Simulation summary

Mo₂W₃S₇Se₃ (space group #8) by HISS+SOC (remark: doubtful) → electron effective mass m* 0.54 mₑ
Nb₂Mg₃CaN₆ (space group #1) by TPSS → electron effective mass m* 0.62 mₑ
ScYN₂ (space group #47) by SCAN (remark: doubtful) → electron effective mass m* 0.22 mₑ
Zn₃HgSe₄ (space group #156) by DFT-PBEsol (remark: doubtful: the gap is so narrow that the bands may be inverted) → electron effective mass m* 0.04 mₑ
α-HfBaP₂O₈ by LAK → electron effective mass m* 0.74 mₑ
Li₂TeCl₆ (space group #162) by HSE06+D3 → electron effective mass m* 1.07 mₑ
AlGaMgSe₂S₂ (space group #5) by DFT-PBEsol → electron effective mass m* 0.25 mₑ
Sb4Te3SeBr4 (space group P3m1) by DFT (r2SCAN) → electron effective mass m* 0.23 mₑ
Zn₂CaRb₂Se₂S₂ (space group #8) by PBEsol+D3(BJ) → electron effective mass m* 0.24 mₑ
In4Se3S (space group P2/m), sheet, 1 layer by r2SCAN+rVV10 → electron effective mass m* 0.21 mₑ
AgYS₂ (space group #12) by HISS+SOC → electron effective mass m* 0.81 mₑ
PdCs₂Te₂ (space group #55) by DFT (r2SCAN) → electron effective mass m* 0.65 mₑ
Zn₂HgCdTe₂Se₂ (space group #6) by DFT-PBEsol (remark: doubtful: the gap is so narrow that the bands may be inverted) → electron effective mass m* 0.04 mₑ
AuAlGeSe4 (space group C2) by DFT (r2SCAN) → electron effective mass m* 0.16 mₑ
SnHg3S4 (space group P-43m) by DFT-PBEsol (remark: doubtful: the gap is so narrow that the bands may be inverted) → electron effective mass m* 0.28 mₑ
PtPdLa₄N₄ (space group #65) by LAK (remark: doubtful: the gap is so narrow that the bands may be inverted) → electron effective mass m* 0.21 mₑ